Simulation summary

r2SCAN meta-GGA predicts that Sr4Ti5P2O9 in P4/mbm, tetragonal has a volume of 13.7 Å³/atom.